Simulation summary

formula & symmetry & case & theory & Ir isomer shift δ (vs. Ir metal) [mm/s] \\
\hline
Ir1 Na3 O8 Tl3 & R$\bar{3}$m & Mössbauer signal from 193Ir nuclei & r2SCAN meta-GGA & -0.25 \\